Q: What does WC give for tetragonal Ni<sub>3</sub>Fe (space group P4/mmm) (under +2.4% of biaxial strain in the (001) plane)?
A: The mean density of states in a window of roughly ±0.4 eV centred on E<sub>F</sub> is 0.827 states/eV per atom, the DOS spin polarization near E<sub>F</sub> is -58.97 % and the max. atomic spin moment m<sub>s</sub> is 2.893 μB.
Experiment gives unstrained Ni3Fe (Cu3Au type, Pm-3m) an ordered moment of 2.97 μB (for Fe, ordered, neutron diffraction).

Q: What does GGA-PBE give for trigonal Hf<sub>3</sub>CN<sub>2</sub> (space group P-3m1)?
A: The mean density of states in a window of roughly ±0.4 eV centred on E<sub>F</sub> is 0.265 states/eV per atom.

Task: estimate the WC result for the Sb<sub>Si</sub> defect (site 1 of 2) in trigonal MoSi<sub>2</sub>C<sub>3</sub> (space group P3m1) (12.5% Sb).
Answer: mean density of states in a window of roughly ±0.4 eV centred on E<sub>F</sub> 0.375 states/eV per atom

Q: What does DFT-LDA give for TiNb2Al9 (space group C2/m)?
A: The mean density of states in a window of roughly ±0.4 eV centred on E<sub>F</sub> is 0.277 states/eV per atom.

Q: What does DFT-LDA give for Ag (space group Fm-3m)?
A: The mean density of states in a window of roughly ±0.4 eV centred on E<sub>F</sub> is 0.290 states/eV per atom, the polarization-averaged intraband plasma energy is 9.482 eV and the direction-averaged ρλ is 8.147 10⁻¹⁶ Ω m².
Experimentally, it has a plasma energy of 9.2 eV (Drude plasma energy).

Q: What does r²SCAN give for a neutral Si-on-Ge antisite in GeSi3 (space group R-3m) (32-atom cell)?
A: The mean density of states in a window of roughly ±0.4 eV centred on E<sub>F</sub> is 0.440 states/eV per atom.

Q: What does DFT-LDA give for NbWS2Te2 (space group P-6m2)?
A: The mean density of states in a window of roughly ±0.4 eV centred on E<sub>F</sub> is 0.514 states/eV per atom.

Q: What does GGA-PBEsol give for the Sb<sub>Cu</sub> defect in tetragonal copper aluminate (space group I4<sub>1</sub>/amd) (1 in 4)?
A: The mean density of states in a window of roughly ±0.4 eV centred on E<sub>F</sub> is 0.343 states/eV per atom, the DOS spin polarization near E<sub>F</sub> is -20.83 % and the max. atomic spin moment m<sub>s</sub> is 0.307 μB.

Q: What does optB88-vdW give for the V<sub>W</sub><sup>0</sup> defect in tetragonal WTiO<sub>4</sub> (space group P-42<sub>1</sub>m) (24-atom cell)?
A: The mean density of states in a window of roughly ±0.4 eV centred on E<sub>F</sub> is 0.223 states/eV per atom.

Q: What does revPBE give for the Zn<sub>Si</sub> defect (site 1 of 3) in monoclinic ordered PtGe<sub>0.25</sub>Si<sub>0.75</sub> (space group Pm) (16.7% Zn)?
A: The mean density of states in a window of roughly ±0.4 eV centred on E<sub>F</sub> is 0.242 states/eV per atom.

Q: What does GGA-PBEsol give for the P<sub>Co</sub><sup>0</sup> defect in tetragonal CaCo<sub>2</sub>P<sub>2</sub> (space group I4/mmm) (25-atom cell)?
A: The mean density of states in a window of roughly ±0.4 eV centred on E<sub>F</sub> is 0.593 states/eV per atom, the DOS spin polarization near E<sub>F</sub> is 2.16 % and the max. atomic spin moment m<sub>s</sub> is 0.568 μB.

Task: estimate the PBE+D3(BJ) result for the As<sub>S</sub> defect (next to 2 Mo and 1 Sn) in orthorhombic SnMoS<sub>4</sub> (space group Pmmn) (1 in 16).
Answer: mean density of states in a window of roughly ±0.4 eV centred on E<sub>F</sub> 0.370 states/eV per atom